Computed values

LaTaN2O (#42), point defect S_N (4-fold site), 1 in every 12 substituted by r²SCAN => ΔE_sub 1.12 eV
HfTaNb (#156), point defect Ti_Nb, 1 in every 9 substituted by HSE => ΔE_sub -0.02 eV
SnSb2Te4 (#166), point defect Pb_Sn, 1 in every 4 substituted by HSE (remark: doubtful: it includes the strain energy of another functional's geometry) => ΔE_sub -0.31 eV
bcc niobium, point defect Cr_Nb, 1 in every 32 substituted by GGA-PBEsol => ΔE_sub 0.41 eV
ilmenite-type LiNbO3 (R-3), Pd substituting for Li, 1 in 8 by r2SCAN+rVV10 => ΔE_sub 5.07 eV
TiNi2Sn (#225), point defect Hf_Ti, 1 in every 8 substituted by HSE => ΔE_sub -0.12 eV
Pd2Ag7 (#189), point defect In_Ag (13-fold site), 1 in every 21 substituted by SOGGA (remark: doubtful: it includes the strain energy of another functional's geometry) => ΔE_sub -0.87 eV
RbLiCrO4 (#173), point defect Pt_Li, 1 in every 6 substituted by HSE (remark: doubtful: it includes the strain energy of another functional's geometry) => ΔE_sub 4.43 eV
L12 VPd3, point defect Y_Pd, 1 in every 24 substituted by HSE (remark: doubtful: it includes the strain energy of another functional's geometry) => ΔE_sub -2.26 eV
Ca3Co2O6 (#167), point defect Pt_Co (site 1 of 2), 1 in every 8 substituted by GGA-PBEsol => ΔE_sub 1.74 eV
Nb2CSi (P63/mmc), V substituting for Nb, 1 in 16 by PET-OMat-S (machine-learned potential) => ΔE_sub 0.15 eV
Ba2Al (#139), point defect Zn_Al, 1 in every 9 substituted by r2SCAN+SOC (remark: doubtful) => ΔE_sub -0.23 eV